Simulation summary

the formation of NH2* and H* from NH3* on the Ru(10-15) slab with Cp preadsorbed at a surface density of 1.8 nm⁻² (slab cell with a surface area of 1.69 nm²) was studied in RPBE//rev-vdW-DF2 (remark: the clean surface's cell may differ in width), where its ΔETS relative to the clean surface (gas-phase reference for both) equals 0.51 eV.
Within RPBE//rev-vdW-DF2, HI* + F* → HF* + I* on Mo(110) (10.7 F/nm² precoverage) (slab cell with a surface area of 1.12 nm²) (remark: the layer has a lower arrangement that the search missed) is found to have a ΔETS relative to the clean surface (gas-phase reference for both) of 0.90 eV.
Within optB88-vdW//rev-vdW-DF2, the formation of N2* and O* from N2O* on the Rh(111) slab with Cp preadsorbed at a surface density of 1.9 nm⁻² (slab cell with a surface area of 1.57 nm²) (remark: the same calculation in rev-vdW-DF2 missed its lab check on clean surfaces' barriers; the clean surface's cell may differ in width) is found to have a ΔETS relative to the clean surface (gas-phase reference for both) of -0.33 eV.